Calculated properties

According to rev-vdW-DF2, a sheet of rhombohedral CdP2SnS6 [R-3] (1 layer) has a formation energy of -0.40 eV/atom. According to DFT-PBE, rhombohedral NiCoSi4 [R-3m] has a formation energy of -0.44 eV/atom. At the PBE+D3(BJ) level, monoclinic HfSSe [C2/m] shows a formation energy of -1.51 eV/atom. At the DFT-PBEsol level, orthorhombic Ti2PbCaO6 [Pmm2] shows a formation energy of -2.83 eV/atom. According to DFT-r2SCAN, theta-Al2O3 (remark: doubtful: it includes the strain energy of another functional's geometry) has a formation energy of -3.25 eV/atom. When Al2O3 (corundum, R-3c) is measured, the formation enthalpy is -1670 kJ/mol, or -3.462 eV/atom (293 K). According to MACE-MPA-0 (machine-learned potential), Zr3Si3N8 [R-3m] has a formation energy of -0.97 eV/atom. At the DFT-PBEsol level, monoclinic SnSi5 [P2/m] shows a formation energy of 0.08 eV/atom. According to PW91, Ta2O5 [Cmmm] (remark: doubtful: it includes the strain energy of another functional's geometry) has a formation energy of -2.94 eV/atom. When Ta2O5 (β, orthorhombic) is measured, the formation enthalpy is -2047.3 kJ/mol. At the MACE-MPA-0+D3(BJ) (machine-learned potential) level, CdZnCl4 [C2/m] shows a formation energy of -1.28 eV/atom. According to PBE+D3(BJ), a sheet of triclinic Sn3Se2S4 [P-1] (1 layer) has a formation energy of -0.40 eV/atom. At the rev-vdW-DF2 level, monoclinic Hf2SiGeTe8 [Cm] shows a formation energy of -0.44 eV/atom. According to PW91, ZrTiO4 [Pmn21] (remark: doubtful: it includes the strain energy of another functional's geometry) has a formation energy of -3.23 eV/atom. In experiments on ZrTiO4 (Pbcn), the formation enthalpy is -2024.1 kJ/mol, or -3.4964 eV/atom (298 K). According to optB88-vdW, orthorhombic Ga4Ag [Ccce] (remark: doubtful: it includes the strain energy of another functional's geometry) has a formation energy of 0.06 eV/atom. According to PET-OMat-S (machine-learned potential), monoclinic AlInScBP4 [Cm] has a formation energy of -0.31 eV/atom. At the DFT-PBEsol level, tetragonal Ni6PtPdCo6Fe2 [I-42m] shows a formation energy of -0.01 eV/atom. According to DFT-PBE, hexagonal TiCuNa2S4 [P-6m2] has a formation energy of -0.77 eV/atom. According to TPSS, rhombohedral ZrHf4C5 [R-3m] (remark: doubtful: it includes the strain energy of another functional's geometry) has a formation energy of -1.11 eV/atom. At the DFT-r2SCAN level, Pb2SSe [P4/mmm] shows a formation energy of -0.67 eV/atom. At the DFT-PBEsol level, HfTiSi4 [P21/m] shows a formation energy of -0.65 eV/atom. At the DFT (LDA) level, orthorhombic NiCoFeMn [Pmm2] (remark: doubtful: it includes the strain energy of another functional's geometry) shows a formation energy of 0.05 eV/atom. At the rVV10 level, SbNbSe4 [P2/m] (remark: doubtful: it includes the strain energy of another functional's geometry) shows a formation energy of -0.43 eV/atom. According to DFT-r2SCAN, Pd4SiGe3 [P21/m] has a formation energy of -0.44 eV/atom. At the PET-OMAD-S (machine-learned potential) level, trigonal ZnHgSe2 [P3m1] shows a formation energy of -0.41 eV/atom. At the MACE-MPA-0 (machine-learned potential) level, AlInGa6N8 [P1] shows a formation energy of -0.56 eV/atom. According to DFT (LDA), a sheet of rhombohedral YLaGeI2 [R3m] (1 layer) has a formation energy of -1.48 eV/atom. According to DFT-r2SCAN, orthorhombic SnSiO4 [C222_1] has a formation energy of -2.21 eV/atom. According to MACE-MPA-0 (machine-learned potential), monoclinic W2NbSi6 [C2/m] has a formation energy of -0.41 eV/atom. At the DFT-r2SCAN level, hexagonal Ir6ThLaB4 [P6/mmm] shows a formation energy of -0.73 eV/atom. According to DFT-PBE, trigonal AlGaN2 [P3m1] has a formation energy of -0.93 eV/atom. At the DFT-PBEsol level, cubic In4Sb3As [P-43m] (remark: doubtful: it includes the strain energy of another functional's geometry) shows a formation energy of -0.08 eV/atom. According to DFT-PBEsol, tetragonal SnInAg2 [P4/mmm] has a formation energy of 0.03 eV/atom. According to DFT-PBEsol, cubic Te3Se5 [Pm-3m] has a formation energy of 0.07 eV/atom.